1. bare W(110) slab, reaction Hf(NMe2)4 → C8H23HfN4* + H* (by C-H scission; Hf(NMe2)4 = tetrakis(dimethylamido)hafnium) at a full inhibitor layer of trimethoxy(phenyl)silane (bound by SiPh(OMe)3 → SiC9H13O3* + ½ H2; 1.3 per nm²), less one molecule per cell,, 1.48 nm² periodic slab model: r²SCAN+rVV10 Bader charge of the reacting W atom at the transition state 0.14 e, Bader charge of the reacting C atom at the transition state 0.16 e, Bader charge of the reacting H atom at the transition state -0.18 e